Within rSCAN, Al2Mo in P-3m1 is found to have a computed band gap of 0.00 eV. Experiment gives Al2Mo (phase not stated) a band gap of 0 eV (metallic, no gap). Within r²SCAN+rVV10, Sc₂YN₃ in C2/m (remark: doubtful: it includes the strain energy of another functional's geometry) is found to have a heat of formation of -2.17 eV atom⁻¹. Pb₃Ti₂SnO₉ in P4mm (+0.75% biaxial strain in the (001) plane) was studied in PBE, where its computed band gap equals 1.69 eV. Within PBE, BaCaHfSnO₆ in F4̄3m (remark: doubtful: it includes the strain energy of another functional's geometry) is found to have a heat of formation of -2.70 eV atom⁻¹.